[GGA-PBEsol] Y5Cu4Al (P4/mmm): lowest optical phonon at the zone centre (negative if imaginary) = 48.58 cm⁻¹
[PET-OMat-S (machine-learned potential)] Ir4Zn5 (I4/mmm): lowest optical phonon at the zone centre (negative if imaginary) = 104.2 cm⁻¹
[GGA-PBEsol] In2Al3P5 (C2): lowest optical phonon at the zone centre (negative if imaginary) = 85.32 cm⁻¹
[PET-OMAD-S (machine-learned potential)] Ir2AuSi2 (I4/mmm): lowest optical phonon at the zone centre (negative if imaginary) = 100.2 cm⁻¹
[GGA-PBEsol] Sr2Cu2HfSe5 (C2/m): lowest optical phonon at the zone centre (negative if imaginary) = 44.49 cm⁻¹
[r²SCAN] AgSn2Bi (Cmcm): lowest optical phonon at the zone centre (negative if imaginary) = 17.56 cm⁻¹
[EAM (force field)] ZrPdAg (P63/mmc): lowest optical phonon at the zone centre (negative if imaginary) = -62.70 cm⁻¹
[rVV10] AcSbOSe2 (P4/nmm): lowest optical phonon at the zone centre (negative if imaginary) = -113.8 cm⁻¹
[SevenNet-0 (machine-learned potential)] Fe8Co (I4/mmm): lowest optical phonon at the zone centre (negative if imaginary) = 29.62 cm⁻¹
[GGA-PBEsol] Cs2RbNbOF5 (I4mm): lowest optical phonon at the zone centre (negative if imaginary) = -46.57 cm⁻¹
[GGA-PBEsol] Au2In3 (P63/mmc): lowest optical phonon at the zone centre (negative if imaginary) = 34.96 cm⁻¹
[PET-OMat-S (machine-learned potential)] Hf3Zr3AuSb2 (P-62m): lowest optical phonon at the zone centre (negative if imaginary) = 79.73 cm⁻¹
[MACE-MPA-0 (machine-learned potential)] SrMg3La2 (P4/mmm): lowest optical phonon at the zone centre (negative if imaginary) = 60.33 cm⁻¹
[GGA-PBEsol] TiCoGe (P63mc): lowest optical phonon at the zone centre (negative if imaginary) = 133.4 cm⁻¹
[GGA-PBEsol] Pd2InSb (P21/c): lowest optical phonon at the zone centre (negative if imaginary) = 62.20 cm⁻¹
[GGA-PBEsol] Ti6CuGa2 (P-62m): lowest optical phonon at the zone centre (negative if imaginary) = 123.7 cm⁻¹